monoclinic HfO2, pair made of a barium-on-hafnium substitution and a carbon-on-oxygen substitution (BaHf–CO), charge state +2, at the O site coordinated by 3 Hf at 2.04–2.14 Å / DFT (r2SCAN) (remark: such values missed their lab check) / initial-state O 1s binding-energy shift from the perfect crystal (one atom 2.0 Å from the defect's centre): 3.44 eV / initial-state O 1s binding-energy shift from the perfect crystal (one atom 2.6 Å from the defect's centre, the lower in value of 2 sorts there): 0.13 eV / initial-state O 1s binding-energy shift from the perfect crystal (one atom 2.6 Å from the defect's centre, the higher in value of 2 sorts there): 0.75 eV / initial-state O 1s binding-energy shift from the perfect crystal (one atom 2.7 Å from the defect's centre, the lower in value of 2 sorts there): 0.18 eV / initial-state O 1s binding-energy shift from the perfect crystal (one atom 2.7 Å from the defect's centre, the higher in value of 2 sorts there): 0.70 eV / initial-state O 1s binding-energy shift from the perfect crystal (one atom 2.8 Å from the defect's centre): 0.44 eV